According to r²SCAN-D4//ωB97X-D3(BJ), gaseous CrO2 (name: chromium dioxide) has an adiabatic electron affinity of 2.51 eV.
At the ωB97M-V//ωB97X-D3(BJ) level, gaseous LaCl2(PMe3) (name: dichloro(trimethylphosphine)lanthanum) (remark: not checked against measurements; a ground state's spin is unsure) shows an adiabatic electron affinity of 0.62 eV.
According to CCSD(T)//ωB97X-D3(BJ), gaseous ZnH(NHtBu) (name: (tert-butylamido)hydridozinc) (remark: not checked against measurements; the ion is at best metastable) has an adiabatic electron affinity of -0.31 eV and an anion vertical detachment energy of 0.50 eV.
According to ωB97M-V//ωB97X-D3(BJ), gaseous ScCp(SiH3) (name: (cyclopentadienyl)(silyl)scandium) (remark: not checked against measurements; a ground state's spin is unsure) has an adiabatic electron affinity of 0.57 eV.